SnHgS$_2$(11$\bar{2}$0) surface in R$\bar{3}$m, no. 166, slab thickness = 7.3 Å
functional: PBEsol
ionization energy: 5.44 eV

Be3ZnO4 in I-42m, (100) surface, 8.0 Å film
functional: HISS
ionization energy: 8.20 eV